crystal; symmetry; case; theory; product ρλ of resistivity and mean free path (constant mean free path, along a) [×10⁻¹⁶ Ω m²]; product ρλ of resistivity and mean free path (constant mean free path, along b) [×10⁻¹⁶ Ω m²]; product ρλ of resistivity and mean free path (constant mean free path, along c) [×10⁻¹⁶ Ω m²]; product ρλ of resistivity and mean free path (constant mean free path, from the conductivity's mean over directions) [×10⁻¹⁶ Ω m²]
orthorhombic LuCu₂; No. 74; r2SCAN structure, axes a < b < c; LAK; 7.95; 13.7; 14.9; 11.3